| Compound | System | Method | Remark | Result |
|---|---|---|---|---|
| amorphous Ga-Zn-O with Ga:Zn = 2:1 | O atom (bonded to 2 Ga and 1 Zn; 2.56 Å from the defect) at an O vacancy (charge +2; the missing O was bonded to 2 Ga and 1 Zn; nearest metals Zn at 1.7 Å, Ga at 2.2 Å, Ga at 2.6 Å, Ga at 3.1 Å and Zn at 3.1 Å) | HSE06 on r2SCAN geometries | such values missed their lab check; a learned potential made the glass; includes a lasting rearrangement of the glass | quadrupole coupling C_Q of ¹⁷O 6.01 MHz |
| amorphous Ga-Zn oxide (Ga:Zn = 5:1) | O atom (bonded to 2 Ga and 1 Zn; 3.66 Å from the defect) at interstitial H (charge -1; as a hydroxyl; nearest metals Ga at 2.4 Å, Ga at 2.6 Å, Ga at 2.7 Å, Zn at 3.0 Å and Ga at 3.2 Å) | LAK on r2SCAN geometries | such values missed their lab check; a learned potential made the glass; metals trap two of the electrons; the sign means little, as η is near 1 | quadrupole coupling C_Q of ¹⁷O -2.62 MHz |
| amorphous In-Ga-Zn-O (In:Ga:Zn = 3:2:1) | O atom (bonded to 1 In and 2 Ga; 3.11 Å from the defect) at an O vacancy (charge 0; the missing O was bonded to 1 In and 2 Ga; nearest metals Ga at 1.5 Å, Ga at 1.7 Å, In at 2.7 Å, Ga at 3.3 Å and Zn at 3.6 Å) | r2SCAN | such values missed their lab check; a learned potential made the glass; the sign means little, as η is near 1 | quadrupole coupling C_Q of ¹⁷O 4.48 MHz; field-gradient asymmetry η 0.97 |
| amorphous In-Ga oxide (In:Ga = 2:1) | O atom (bonded to 1 In and 2 Ga at 1.85 to 2.18 Å), defect-free, quenched sample 8 | r2SCAN with semicore states | such values missed their lab check; a learned potential made the glass | quadrupole coupling C_Q of ¹⁷O 6.93 MHz |